tetragonal RuTiLaO6 [P4_2/m] by DFT-r2SCAN → average volume per atom 12.8 Å3/atom
TlFeSe2 [C2/m] by r2SCAN+rVV10 → total magnetic moment per atom 0.00 Bohr magnetons per atom
orthorhombic Os3As2P4 [Pnnm] by DD-r2SCANH with spin-orbit coupling → calculated E_g 1.02 eV
tetragonal TiCu2Rb2S4 [P4_2/mcm] by DFT-r2SCAN → r2SCAN electronic dielectric constant 5.07
double perovskite strontium chromium rhenium oxide [I4/m] by r2SCAN+rVV10 → formation enthalpy -2.67 eV atom⁻¹
cubic RuCoP [F-43m] by DFT (LDA) → crystallographic density D_x 8.65 g/cc, DOS at E_F 1.20 per eV per atom
Tl2Ca3(CN2)4 [P-3m1] by r2SCAN+rVV10 → total magnetic moment per atom 0.00 Bohr magnetons per atom
orthorhombic Be3Ti4Si3 [Amm2] by DFT-r2SCAN → formation enthalpy -0.59 eV atom⁻¹
Cs5AuSe3 [Cccm] by r2SCAN+rVV10 → average volume per atom 45.1 Å3/atom
tetragonal Hg4Cs3F13 [I4/mmm] by DFT-r2SCAN → formation enthalpy -1.89 eV atom⁻¹
spinel mercury chromite by r2SCAN+U → calculated E_g 1.15 eV
orthorhombic FeMgNaF6 [Pmma] by r2SCAN+U → average volume per atom 12.5 Å3/atom